At the hybrid DFT (HSE06) level, Br on the Se site (BrSe) (6-fold site) in Nb₆Se₈Sn [P3̄] (1/16 substitution) (remark: doubtful: the average over energy may be far from the value at the Fermi level itself, and can even change the other way) shows a density of states within about 0.4 eV of the Fermi energy of 0.199 states/eV per atom.